DFT results

Within HSE06 at r2SCAN's lattice, an aluminum–vacancy defect pair (Al_Zn–V_Zn) in TeZn (q = -1, point group Cs) is found to have an Al–Te separation averaged over 4 neighbours of the defect's aluminum atom (64-site supercell, single-k-point sampling) of 2.636 Å.